DFT results

At the ωB97X-D3(BJ) level, the transition state of the gas-phase ligand exchange SiHCl3 + BBr3 → SiHBrCl2 + BBr2Cl (singlet path) shows a d(B–Cl) of the forming bond of 1.95 Å and a Mayer bond order of the incipient B···Cl bond of 0.81.
According to ωB97X-D3(BJ), the gas-phase ligand-exchange reaction BBr3 + BCl3 → BBr2Cl + BBrCl2 has a r_B–Cl (new bond in product 1) of 1.73 Å, a Mayer bond order of the first product's new boron–chlorine bond of 1.36, a charge on B in the first product from Hirshfeld population analysis of 0.11 e, a length of the newly formed B–Br bond in the second product of 1.90 Å, a Mayer bond order between the newly bonded B and Br atoms in the second product of 1.34 and a Hirshfeld (stockholder) charge on the second product's B atom of 0.14 e.